Computed values

Within PBEsol, SiGe [R3m] is found to have a relative energy vs. P4322 ordering of 2.332 meV/atom.